First-principles data

We ran PBE on rhombohedral Nb₃CN₂ (R32, #155) and found that its mean atomic volume is 11.1 Å^3/atom.